{"compound": "the gas-phase dissociative electron attachment e⁻ + BMe3(NCMe) → BMe2(NCMe) + CH3⁻", "system": "NCMe: acetonitrile", "method": "PBE0-D3(BJ)//ωB97X-D3(BJ)", "remark": "not checked against measurements", "thermochemical threshold at 0 K [eV]": 2.53}
{"compound": "electron-attachment-induced fragmentation of vapor-phase ZrF₂Cl into ZrFCl⁻ and neutral F", "method": "CCSD(T)//ωB97X-D3(BJ)", "remark": "not checked against measurements; a ground state's spin is unsure", "thermochemical threshold at 0 K [eV]": 5.53}
{"compound": "gas-phase ion-pair process e⁻ + Lu(OH)₃ → Lu(OH)₂⁺ + OH⁻ + e⁻", "method": "ωB97M-V//ωB97X-D3(BJ)", "remark": "not checked against measurements", "thermochemical threshold at 0 K [eV]": 9.51}
{"compound": "the gas-phase dissociative electron attachment e⁻ + In(iPr-fmd)2 → In(iPr-fmd) + iPr-fmd⁻", "system": "iPr-fmd: N,N'-diisopropylformamidinato", "method": "ωB97M-V//ωB97X-D3(BJ)", "remark": "not checked against measurements", "thermochemical threshold at 0 K [eV]": -0.41}